Simulation summary

* PRuTa (F-43m): PET-MAD-S 1.6+D3(BJ) (machine-learned potential) longitudinal speed of sound in a polycrystal 5.638 km/s, transverse speed of sound in a polycrystal 2.761 km/s, elastic Debye temperature 362.9 K
* Fe2Pd (Fd-3m): HSE06 (remark: doubtful) longitudinal speed of sound in a polycrystal 5.265 km/s, transverse speed of sound in a polycrystal 2.869 km/s, elastic Debye temperature 400.7 K
* AsBi3In4 (P-43m): HSE06 longitudinal speed of sound in a polycrystal 3.138 km/s, transverse speed of sound in a polycrystal 1.706 km/s, elastic Debye temperature 172.1 K
* BIn3N4 (P-43m): GFN1-xTB (tight binding) longitudinal speed of sound in a polycrystal 5.205 km/s, transverse speed of sound in a polycrystal 2.653 km/s, elastic Debye temperature 367.0 K
* SiTaZr (Fmmm): PBEsol (remark: doubtful: it relaxed to a cell whose proportions differ from the given one's by over 8%) longitudinal speed of sound in a polycrystal 5.862 km/s, transverse speed of sound in a polycrystal 3.492 km/s, elastic Debye temperature 447.0 K
* Ti6PdIn (Pm-3): PET-OMAD-S (machine-learned potential) longitudinal speed of sound in a polycrystal 5.457 km/s, transverse speed of sound in a polycrystal 2.863 km/s, elastic Debye temperature 375.3 K
* C4TaV3 (Pm-3m): HISS longitudinal speed of sound in a polycrystal 9.093 km/s, transverse speed of sound in a polycrystal 5.531 km/s, elastic Debye temperature 866.4 K
* InAlBP3 (Cm): r2SCAN longitudinal speed of sound in a polycrystal 6.939 km/s, transverse speed of sound in a polycrystal 4.040 km/s, elastic Debye temperature 503.5 K
* NbRu2Ta2W (Cmmm): PBEsol longitudinal speed of sound in a polycrystal 5.247 km/s, transverse speed of sound in a polycrystal 2.657 km/s, elastic Debye temperature 353.4 K
* P4Pb3 (P-43m): PET-OMat-S (machine-learned potential) longitudinal speed of sound in a polycrystal 3.002 km/s, transverse speed of sound in a polycrystal 1.757 km/s, elastic Debye temperature 190.5 K
* ScTiZr6Cu4 (I4mm): PBEsol longitudinal speed of sound in a polycrystal 5.123 km/s, transverse speed of sound in a polycrystal 2.677 km/s, elastic Debye temperature 339.4 K
* Mg3O4V (Cmmm): PBEsol (remark: not the ground state) longitudinal speed of sound in a polycrystal 8.331 km/s, transverse speed of sound in a polycrystal 5.012 km/s, elastic Debye temperature 779.5 K